First-principles data

HSE06 ΔSCF on r2SCAN geometries run on 4H-SiC, Ti replacing Si neighboring O at an interstitial site, 4H polytype, charge 0, on the C site with 4 Si at 1.88 to 1.90 Å and the Si site with 4 C at 1.88 to 1.89 Å, atom: Ti with 1 O at 1.91 Å and 4 C at 2.01 to 2.04 Å, part of the defect (remark: such values missed their lab check, which had only other elements) finished: Ti 2p core-level binding energy shift relative to substitutional Ti on the Si site in charge state 0 = -0.20 eV
r2SCAN+rVV10 run on H adsorbed on clean Rh(100), coverage 0.9 nm⁻², 1.15 nm² cell (remark: its electronic state is in doubt) finished: mean net atomic charge (Bader) before modification, surface Rh that gains 1 added H neighbours = -0.04 e, average Bader charge on surface Rh atoms with 1 added H, after surface modification = 0.03 e, pre-modification average Rh–Rh back-bond distance (bonds that remain unbroken) at surface Rh sites that bind 1 added H = 2.650 Å, avg. Rh-Rh back bond length, modified surface, intact bonds, surface Rh with 1 added H = 2.663 Å
r2SCAN+rVV10 run on amorphous SiO2 surface with 4.1 fluorine atoms per square nanometer, etch step (*O)2SiF2 + CF2(g) → (*O)SiF2-CF2-*O (CF2 inserting into the Si-O back bond; once the site has reacted with 1 HF), at a site with one Si that starts bonded to F at 1.56, F at 1.57, O at 1.60 and O at 1.60 Å, whose 1.60 Å bond breaks, 1.45 nm² cell (remark: one patch of a glass that a learned potential made; one site of one small amorphous model; the surface is metastable, as it has a lower form) finished: Δμ_⊥ per cell (initial surface → TS, outward positive) = 0.22 e Å, dipole change Δμ per cell along the outward surface normal (adsorbed-product state minus starting surface) = -0.05 e Å
rev-vdW-DF2//r2SCAN+rVV10 run on GaF3(01-12), fivefold site, reaction Ga(dmae)* + F* + Hdmae(g) → Ga(dmae)2* + HF(g) (dmae = 2-dimethylaminoethoxide) at a top Ga atom (originally bonded to 5 F), 2.01 nm² cell (remark: not checked against measurements; a state may be metastable) finished: ligand uptake energy (negative = exothermic) = -0.93 eV
r2SCAN-D4//ωB97X-D3(BJ) run on abstraction reaction SiH(CH3)3 + NH2 → SiH(CH2)(CH3)2 + NH3 in the gas phase finished: H(products) − H(reactants) at 298 K = -25.0 kJ/mol
RPBE-D3//r2SCAN+rVV10 run on Sn(NMe2)4 adsorbed on Si(100)-(2×1), with one NH2 and one H on each dimer, and every NH2 on the same side of the row, coverage 0.85 per nm², intact (remark: not checked against measurements) finished: E_slab+ads − E_slab − E_ads,free = -0.74 eV
r2SCAN ΔSCF on r2SCAN+rVV10 geometries run on hydroxylated (001) face of anatase-phase TiO2 bearing 4.7 terminal OH groups per square nanometer, O atom (in C4H11O3Ti; bonded to H and Ti; accepting an H bond from O, donating an H bond to O) of the adsorbed product of the step O-Ti(OEt)3* + H2O → O-Ti(OH)(OEt)2* + EtOH (earlier: Ti(OEt)4 monomer binds at O-H and loses OEt as EtOH), coverage 0.78 per nm² (remark: its lab check passed, but had no case like this; the real surface's full reconstruction is left out; the product may have lower forms) finished: O 1s binding energy (referenced to the vacuum level of the adsorbate-free surface, calibrated to one measured line) = 536.50 eV, oxygen 1s core-electron binding energy shift (ΔCEBE) from the same level in the substrate = 0.85 eV, initial-state O 1s chemical shift referenced to the substrate signal = -0.37 eV, final-state (screening) contribution to the O 1s binding energy shift from the substrate line = 1.22 eV
PBEsol ΔSCF on r2SCAN+rVV10 geometries run on hydroxylated monoclinic HfO2(-111), with 2.3 terminal OH and 2.3 bridging OH per nm², Cl atom (bonded to Sn; one of 2 alike) of intact adsorbed SnCl4, coverage 0.76 per nm² (remark: not checked against measurements; a bond of the surface opens) finished: Cl 2p3/2 binding energy shift relative to Cl bonded to Sn in gas-phase SnCl4 = -2.36 eV
RPBE run on Bi4 cluster on Pt(111), lowest form found, unreacted with the surface (remark: the same calculation in r2SCAN+rVV10 missed its lab check; a larger cell may hold a lower, longer shape) finished: ΔE for detaching one adatom to infinite separation on the surface = -0.45 eV
r2SCAN+rVV10 run on polar orthorhombic (Pca21) HfO2 with Si on 6.25% of the cation sites and Sn on 6.25% of the cation sites, stress-free, one quasi-random Hf28Si2Sn2O64 cell, single domain, axis 1 the long one and 3 along the polarization as counted from fluorite (remark: not checked against measurements; the polar phase is strongly distorted; uncertain, as one strain is very soft) finished: d33 = -8.8 pm/V, d31 = -16.2 pm/V, d32 = 3.1 pm/V, d15 = -21.2 pm/V, d24 = 9.4 pm/V
RPBE + harmonic transition-state theory on rescaled r2SCAN geometries and vibrations run on Au (Fm-3m), interstitial Cl diffusion (remark: not checked against measurements; the small cell strains the interstitial, raising its energy; the small cell strains the saddle, raising its energy; the barrier differs much at the rougher settings that chose the path; most of the impurity would be trapped at vacancies, so a measured diffusivity would be lower) finished: log₁₀[D(100 °C)/(m² s⁻¹)] = -10.5, log₁₀[D(400 °C)/(m² s⁻¹)] = -8.5, log₁₀[D(800 °C)/(m² s⁻¹)] = -7.5, diffusion E_a (local Arrhenius slope, 400 °C) = 0.34 eV, log10 D_0 (D_0 in m²/s, T = 400 °C) = -5.9
ωB97M(2) with measured sublimation enthalpies run on reaction Ni(tmeda)Cl2(g) + HCOOH(g) → Ni(s) + tmeda(g) + CO2(g) + 2 HCl(g), tmeda: tetramethylethylenediamine (remark: the same calculation in ωB97M-V missed its lab check) finished: ΔH_rxn(298 K) = 1.30 eV